Simulation summary

- hexagonal lanthana (P-3m1), C_O, net magnetization 0 μB (q = +6), 1 μB (q = +5), metastable geometry for q = +5: HISS (remark: it has rearranged away from the named sites; one charge is never the lowest (negative U); an unsure charge correction; one vibration describes it poorly; from an extrapolated curve; such barriers missed their lab check, and real ones can be far lower) classical capture barrier from the configuration-coordinate curves (electron capture at charge +6) 0.41 eV
- bixbyite In2O3 (Ia-3), As on O's site, net spin 0 μB at charge +5 and 1 μB at charge +4, in a metastable form at charge +5: r2SCAN (remark: it has rearranged away from the named sites; one charge is never the lowest (negative U); an unsure charge correction; one vibration describes it poorly; from an extrapolated curve; such barriers missed their lab check, and real ones can be far lower) classical capture barrier from the configuration-coordinate curves (electron capture at charge +5) 0.23 eV, Marcus capture barrier (electron capture at charge +5) 0.05 eV
- c-boron nitride, B_i, μ_tot(q = 0) = 1 μB, μ_tot(q = -1) = 0 μB: HISS (remark: such barriers missed their lab check, and real ones can be far lower) classical capture barrier from the configuration-coordinate curves (electron capture at charge 0) 0.73 eV, Marcus capture barrier (electron capture at charge 0) 0.68 eV
- gallium(III) phosphide (GaP), H_i, net magnetization 1 μB (q = 0), 0 μB (q = -1), metastable geometry for q = 0: r2SCAN (remark: one charge is never the lowest (negative U); the carrier changes its orbital on the way; from an extrapolated curve; such barriers missed their lab check, and real ones can be far lower) classical capture barrier from the configuration-coordinate curves (hole capture at charge -1) 0.00 eV
- Si2N2O (Cmc21), Ni on Si's site, net spin 3 μB at charge -1 and 2 μB at charge -2: HSE06 (remark: from an extrapolated curve; such barriers missed their lab check, and real ones can be far lower) classical capture barrier from the configuration-coordinate curves (electron capture at charge -1) 1.66 eV
- 4H-silicon carbide, (Be_Si–Mg_Si) defect complex, hh configuration (hexagonal Si site + hexagonal Si site), total magnetic moment 2 μB for q = 0 and 1 μB for q = -1, metastable configuration for q = -1: HISS (remark: the spin is unsure; such barriers missed their lab check, and real ones can be far lower) classical capture barrier from the configuration-coordinate curves (hole capture at charge -1) 0.25 eV, Marcus capture barrier (hole capture at charge -1) 0.15 eV
- C-type yttria, Sn_Y, on Y bonded to 6 O at 2.28 Å on average, magnetization 0 μB per cell at charge +1 and 1 μB per cell at charge 0: HSE06 (remark: one charge is never the lowest (negative U); from an extrapolated curve; such barriers missed their lab check, and real ones can be far lower) classical capture barrier from the configuration-coordinate curves (electron capture at charge +1) 0.00 eV, Marcus capture barrier (electron capture at charge +1) 0.00 eV
- beta-Ga2O3 (C2/m), N on O's site next to a vacancy of Ga, on the Ga site with 4 O neighbours at a mean 1.84 Å and the O site with 3 Ga neighbours at a mean 1.87 Å, net spin 1 μB at charge +1 and 2 μB at charge 0, in a metastable form at charge +1: r2SCAN (remark: it has rearranged away from the named sites; the same atoms are lower as another defect; one charge is never the lowest (negative U); one vibration describes it poorly; the host also self-traps holes; such barriers missed their lab check, and real ones can be far lower) classical capture barrier from the configuration-coordinate curves (hole capture at charge 0) 0.00 eV
- monoclinic hafnia (P21/c), Fe_i, μ_tot(q = 0) = 2 μB, μ_tot(q = -1) = 1 μB: DD-r²SCAN (remark: a lower electronic state was found; such barriers missed their lab check, and real ones can be far lower) classical capture barrier from the configuration-coordinate curves (electron capture at charge 0) 0.02 eV, Marcus capture barrier (electron capture at charge 0) 0.01 eV
- cubic diamond (carbon), (O_C–Vac_C) defect complex, μ_tot(q = 0) = 2 μB, μ_tot(q = -1) = 3 μB: r2SCAN (remark: a lower electronic state was found; the spin is unsure; the carrier changes its orbital on the way; from an extrapolated curve; such barriers missed their lab check, and real ones can be far lower) classical capture barrier from the configuration-coordinate curves (hole capture at charge -1) 0.37 eV
- HZO (HfZrO4) (Pc), (Vac_O–Vac_O) defect complex, first O site with 2 Hf and 1 Zr neighbours (average 2.11 Å), second O site with 2 Hf and 2 Zr neighbours (average 2.19 Å), total moment 0 μB in the +2 charge state and 1 μB in the +1 state: HSE06 (remark: from an extrapolated curve; such barriers missed their lab check, and real ones can be far lower) classical capture barrier from the configuration-coordinate curves (electron capture at charge +2) 0.09 eV
- zinc(II) oxide (ZnO), (Cu_Zn–Vac_O) defect complex, μ_tot(q = +2) = 1 μB, μ_tot(q = +1) = 0 μB: HISS (remark: such barriers missed their lab check, and real ones can be far lower) classical capture barrier from the configuration-coordinate curves (electron capture at charge +2) 0.07 eV, Marcus capture barrier (electron capture at charge +2) 0.05 eV, Marcus capture barrier (hole capture at charge +1) 0.33 eV
- indium(III) phosphide (InP), As_In, μ_tot(q = +1) = 1 μB, μ_tot(q = 0) = 0 μB: DD-r²SCAN (remark: from an extrapolated curve; such barriers missed their lab check, and real ones can be far lower) classical capture barrier from the configuration-coordinate curves (electron capture at charge +1) 0.18 eV
- rutile TiO2 (P42/mnm), Mn on Ti's site, net spin 4 μB at charge -1 and 5 μB at charge -2: HSE06 (remark: the carrier changes its orbital on the way; depends on the cell's size; from an extrapolated curve; such barriers missed their lab check, and real ones can be far lower) classical capture barrier from the configuration-coordinate curves (electron capture at charge -1) 0.01 eV
- rutile stannic oxide (P42/mnm), C_O, μ_tot(q = +3) = 1 μB, μ_tot(q = +2) = 0 μB: DD-r²SCAN (remark: it has rearranged away from the named sites; the same atoms are lower as another defect; the carrier changes its orbital on the way; one vibration describes it poorly; such barriers missed their lab check, and real ones can be far lower) classical capture barrier from the configuration-coordinate curves (hole capture at charge +2) 0.05 eV
- corundum (aluminum oxide), Ta_i, net magnetization 2 μB (q = -1), 1 μB (q = -2), metastable geometry for q = -1: DD-r²SCAN (remark: one charge is never the lowest (negative U); such barriers missed their lab check, and real ones can be far lower) classical capture barrier from the configuration-coordinate curves (electron capture at charge -1) 0.65 eV, Marcus capture barrier (electron capture at charge -1) 0.57 eV
- aluminum nitride (AlN), (Mg_Al–H_i) defect complex, μ_tot(q = +1) = 1 μB, μ_tot(q = 0) = 0 μB: DD-r²SCAN (remark: from an extrapolated curve; such barriers missed their lab check, and real ones can be far lower) classical capture barrier from the configuration-coordinate curves (hole capture at charge 0) 0.01 eV, Marcus capture barrier (hole capture at charge 0) 0.02 eV
- zinc(II) selenide (ZnSe), Sn_Zn, μ_tot(q = +1) = 1 μB, μ_tot(q = 0) = 0 μB: DD-r²SCAN (remark: from an extrapolated curve; such barriers missed their lab check, and real ones can be far lower) classical capture barrier from the configuration-coordinate curves (electron capture at charge +1) 0.30 eV
- tetragonal SrTiO3 (I4/mcm), Cr on Ti's site, net spin 1 μB at charge +1 and 2 μB at charge 0: DD-r²SCAN (remark: the carrier changes its orbital on the way; depends on the cell's size; may include a distortion of the host itself; from an extrapolated curve; such barriers missed their lab check, and real ones can be far lower) classical capture barrier from the configuration-coordinate curves (hole capture at charge 0) 0.00 eV
- diamond cubic Si (Fd-3m), Ge on Si's site next to Zn on Si's site, net spin 1 μB at charge -1 and 0 μB at charge -2: DD-r²SCAN (remark: the carrier changes its orbital on the way; from an extrapolated curve; such barriers missed their lab check, and real ones can be far lower) classical capture barrier from the configuration-coordinate curves (hole capture at charge -2) 0.77 eV
- gallium(III) nitride (GaN), (P_N–F_i) defect complex, net magnetization 0 μB (q = +3), 1 μB (q = +2), metastable geometry for q = +3: HISS (remark: it has rearranged away from the named sites; one charge is never the lowest (negative U); such barriers missed their lab check, and real ones can be far lower) classical capture barrier from the configuration-coordinate curves (hole capture at charge +2) 0.02 eV, Marcus capture barrier (hole capture at charge +2) 0.02 eV
- germanium (Ge), (S_Ge–Vac_Ge) defect complex, μ_tot(q = 0) = 0 μB, μ_tot(q = -1) = 1 μB: HISS (remark: the spin is unsure; from an extrapolated curve; such barriers missed their lab check, and real ones can be far lower) classical capture barrier from the configuration-coordinate curves (electron capture at charge 0) 0.56 eV
- monoclinic ZrO2 (P21/c), Zn on Zr's site, net spin 1 μB at charge -1 and 0 μB at charge -2: r2SCAN (remark: one charge is never the lowest (negative U); the host also self-traps holes; from an extrapolated curve; such barriers missed their lab check, and real ones can be far lower) classical capture barrier from the configuration-coordinate curves (hole capture at charge -2) 0.03 eV, Marcus capture barrier (hole capture at charge -2) 0.06 eV
- zinc telluride (ZnTe), Cl_Te, μ_tot(q = 0) = 1 μB, μ_tot(q = -1) = 0 μB: HSE06 (remark: one charge is never the lowest (negative U); one vibration describes it poorly; such barriers missed their lab check, and real ones can be far lower) classical capture barrier from the configuration-coordinate curves (electron capture at charge 0) 0.20 eV, classical capture barrier from the configuration-coordinate curves (hole capture at charge -1) 0.98 eV
- gallium(III) arsenide (GaAs), Mo_i, μ_tot(q = +1) = 1 μB, μ_tot(q = 0) = 0 μB: r2SCAN (remark: from an extrapolated curve; such barriers missed their lab check, and real ones can be far lower) classical capture barrier from the configuration-coordinate curves (hole capture at charge 0) 0.46 eV
- zinc-blende ZnS (F-43m), Cr_Zn, μ_tot(q = +1) = 3 μB, μ_tot(q = 0) = 4 μB: HISS (remark: such barriers missed their lab check, and real ones can be far lower) classical capture barrier from the configuration-coordinate curves (hole capture at charge 0) 0.04 eV, Marcus capture barrier (hole capture at charge 0) 0.03 eV
- cubic scandia (Ia-3), Vac_Sc, on Sc bonded to 6 O at 2.12 Å on average, magnetization 1 μB per cell at charge -2 and 0 μB per cell at charge -3: HISS (remark: one charge is never the lowest (negative U); from an extrapolated curve; such barriers missed their lab check, and real ones can be far lower) classical capture barrier from the configuration-coordinate curves (hole capture at charge -3) 0.10 eV
- IGZO (InGaZnO4) (P2/m), (Si_Ga–Zn_Ga) defect complex, no cation disorder, net spin moment per supercell 1 μB in charge state +1 and 0 μB in charge state 0: HSE06 (remark: such barriers missed their lab check, and real ones can be far lower) classical capture barrier from the configuration-coordinate curves (electron capture at charge +1) 0.46 eV